{"formula": "MnPt2Se6", "case": "neutral vacant Se site (next to 1 Mn and 2 Pt) in a sheet, supercell of 27 atoms", "xc": "r2SCAN", "electron work function [eV]": 5.40}
{"formula": "YInBi2", "case": "(110) surface slab, thickness ≈ 9 Å, Sc substituted for the outermost Y", "xc": "r2SCAN", "electron work function [eV]": 3.93}
{"formula": "RhO2", "sg": "Pa-3", "case": "(110) surface, 6.8 Å film", "xc": "mBEEF", "electron work function [eV]": 5.92}
{"formula": "(010)-oriented monoclinic Zr2NiSi2 surface", "sg": "#12", "case": "3.9 Å thick", "xc": "PBEsol", "electron work function [eV]": 4.22}